DFT results

Task: estimate the HSE06 result for In replacing P near the interface between pseudomorphic In₀.₅Ga₀.₅As and the InP(001) substrate (8.1 Å deep in InP, measured from interface 1, 4-fold coordinated by In) (remark: one site in one model; this method missed its lab check).
Answer: isotropic In-115 hyperfine coupling of the atom with the most spin (charge state -1) -95.0 MHz